Computed values

According to DFT (PBE), a Ge atom occupying a P lattice site in Al2NP (Cm, No. 8) (ε_biaxial = -2.25%, strain plane (10-10) in the ordered-cell basis, doping level 1/8) has a cell length a of 6.197 Å, a lattice parameter b of 3.411 Å, a unit-cell parameter c of 5.664 Å, a ⟨dNN⟩ (dopant site, 4-fold coordination) of 2.351 Å and a relative change in volume per atom of 0.871 %.
According to DFT-LDA, Hf substituting for W in Ta2W2CN3 (Cmm2) (1 in 8) has a cell length a of 5.661 Å, a lattice parameter b of 5.808 Å, a unit-cell parameter c of 5.020 Å, a ⟨dNN⟩ (dopant site, 6-fold coordination) of 2.226 Å and a relative change in volume per atom of 0.832 %.
At the PET-OMat-S (machine-learned potential) level, a neutral C vacancy in TaNb2CN2 (Immm) (30-atom cell, from the pure elements) shows an E_form of 0.55 eV.
At the DFT (PBE) level, Ni2InBi (Pmn21, No. 31) shows a DOS within ~0.2 eV of EF of 0.674 states/eV per atom.
According to DFT (PBEsol), a P atom occupying a S lattice site (site 2 of 2) in Li2In2SeS3 (C2, No. 5) (8.33% P-doped) has a M_tot per cell of 1 μB and a maximum atom-resolved spin moment of 0.395 μB.
At the DFT-LDA level, Mo3Ag (P2/m, No. 10) shows a DOS within ~0.4 eV of EF of 0.785 states/eV per atom.
According to DFT (PBEsol), NbCoPb (F-43m, No. 216) (remark: doubtful) has a static dielectric constant of 37.5.
According to DFT (PBE), a slab model of the (001) surface of AlCu (≈13-Å-thick layer with the outermost Cu substituted by Au, indices in the ordered crystal's lattice basis) has an average distance from each atom to its closest neighbor of 2.538 Å, a height difference Δz between the highest and lowest atoms of 11.97 Å and a nearest-neighbor distance between a substituted site and the rest of the film of 2.569 Å.
According to DFT-LDA, an isolated sheet of 3R-moly disulfide (2-layer-thick film) (remark: doubtful) has an electron affinity (EA) of 4.32 eV. In the lab, MoS2 (P63/mmc) shows an electron affinity of 4 eV.
At the DFT-LDA level, an Ir atom occupying a Ru lattice site in RuCuGa4 (Pmmm, No. 47) (site fraction 1/4) shows a cell length a of 3.116 Å, a lattice parameter b of 4.373 Å, a unit-cell parameter c of 6.571 Å, a ⟨dNN⟩ (dopant site, 8-fold coordination) of 2.555 Å and a relative change in volume per atom of -0.029 %.
According to DFT (PBE), Mg2La12InPb (P1, No. 1) has a density ρ of 6.234 g/cm³, an average distance from each atom to its closest neighbor of 3.418 Å, a cell length a of 6.838 Å, a lattice parameter b of 7.514 Å, a unit-cell parameter c of 11.17 Å and an average distance between In and its 12 nearest neighbours of 3.589 Å.
According to DFT (PBE), a neutral vacant Al site (site 2 of 2) in TaTiAl6 (P-6m2, No. 187) (24-atom supercell) has a DOS within ~0.4 eV of EF of 0.537 states/eV per atom.